Simulation summary

1. rhombohedral Y₂CF₂ (R3̄m), temperature: 600, doping: 20: DFT (r2SCAN) electron power factor ratio, most favorable axis to randomly oriented grains 1.46
2. trigonal SrMgBiH (P3m1), temperature: 600, doping: 20: DFT (r2SCAN) electron power factor ratio, most favorable axis to randomly oriented grains 1.41